Calculated properties

SiO2 on Si0.75Ge0.25(001) strained to Si, Si dangling bond (backed by two Si and one Ge, a centre of the Pb family) with added CH3 near the interface, 0.9 Å into the Si0.75Ge0.25 from interface 1 by r2SCAN meta-GGA (remark: one site in one model; shallow levels aren't counted; a lower structure may be missing; its depth differs with its charge) -> charge state stable throughout the band gap of Si₀.₇₅Ge₀.₂₅ 0.00 e
H interstitial near the interface between HfO₂/SiO₂ and Si₀.₇₅Ge₀.₂₅(001) strained to Si, depth 1.3 Å into a-SiO₂ above interface 1, the upper Si₀.₇₅Ge₀.₂₅(001) face, Si coordination 1 at charge +1 and 1 at charge -1 by TASK (remark: one site in one model; shallow levels aren't counted) -> charge state stable throughout the band gap of Si₀.₇₅Ge₀.₂₅ -1 e